Calculations on the (100) surface of Hg3ZnSe4 (I-42m) (15.0 Å film) with r2SCAN meta-GGA yield an electron affinity of 5.6 eV. With HSE06 hybrid DFT, we obtain for the (11-20) surface of BaGaSnH (P3m1) (11.3 Å film) an electron affinity of 3.2 eV. With r2SCAN meta-GGA, we obtain for the (010) surface of Cd2HgSSe2 (Cmc21) (7.4 Å film) an electron affinity of 4.4 eV. With DFT (PBEsol), we obtain for GaAlNSb(010) (Cc, no. 9) (thickness t = 7.5 Å) an electron affinity of 3.9 eV. Calculations on the neutral point defect S(Ga) (next to 1 Ga, 2 S and 1 Se) in a sheet of Ga2SeS (32-atom supercell) with DFT (PBEsol) (remark: doubtful) yield an electron affinity of 5.2 eV. Experimentally, Rb2Te (phase not stated) has an electron affinity of 0.5 eV. Calculations on the (110) surface of α-Rb2Te (Pnma) (9.4 Å film) with BEEF-vdW yield an electron affinity of 2.1 eV. With HSE06 hybrid DFT, we obtain for Cu2InAlSe4(100) (I-42m, no. 121) (thickness t = 5.7 Å) an electron affinity of 3.8 eV. Calculations on a sheet of SbSe2 (C2/m) (4 layers) with HSE12s yield an electron affinity of 3.9 eV. With HISS+SOC, we obtain for an atomically thin sheet of WMoS3Se (Pmc21, no. 26) (number of layers: 2) (remark: doubtful) an electron affinity of 4.6 eV. Calculations on KCO2H(100) (Cmcm, no. 63) (thickness t = 5.8 Å) with SCAN yield an electron affinity of 2.0 eV. Calculations on Cs2GeBr6(110) (Fm-3m, no. 225) (thickness t = 3.8 Å) with PBEsol+D3 yield an electron affinity of 4.4 eV. Calculations on Ba3Y2O6(101) (I4/mmm, no. 139) (thickness t = 12.8 Å) with vdW-DF3-opt1 yield an electron affinity of 1.7 eV. With HSE06 hybrid DFT, we obtain for InNiO3(001) (Pnma, no. 62) (thickness t = 7.6 Å) (remark: doubtful) an electron affinity of 6.0 eV. With DFT (PBEsol), we obtain for SnHg3Se4(100) (I-42m, no. 121) (thickness t = 6.3 Å) an electron affinity of 4.1 eV. Calculations on an atomically thin sheet of LaHBr2 (P63/mmc, no. 194) (number of layers: 3) with r2SCAN+rVV10 yield an electron affinity of 3.1 eV. With DFT-LDA, we obtain for the (10-10) surface of Pb6STe5 (P-3m1) (3.9 Å film) an electron affinity of 4.1 eV.